DFT results

In the lab, Au (Fm-3m) shows a band gap of 0 eV (a metal, no gap). With DFT-LDA, we obtain for 2H-Au a theoretical energy gap of 0.00 eV.